First-principles data

Q: What does RPBE//rev-vdW-DF2 give for MoH2(cyclo[CCHCHCHCH])Cp adsorbed on Mo(111) (remark: the same calculation in rev-vdW-DF2 missed its lab check)?
A: The formation energy with Mo(s), CH4(g) and H2(g) as reference states is 10.37 eV.